DFT results

1. hexagonal VCs$_3$F$_8$ (space group P6$_3$mc): r2SCAN+U high-frequency dielectric constant ε$_∞$ 2.50, lowest zone-center optical phonon frequency 15 1/cm, maximum phonon frequency ω$_{max}$ at Γ (with NAC) 628 1/cm, average frequency ω$_{avg}$ of the polar lattice vibrations 93 1/cm
2. monoclinic InTeS (space group P2$_1$/c): r2SCAN high-frequency dielectric constant ε$_∞$ 11.01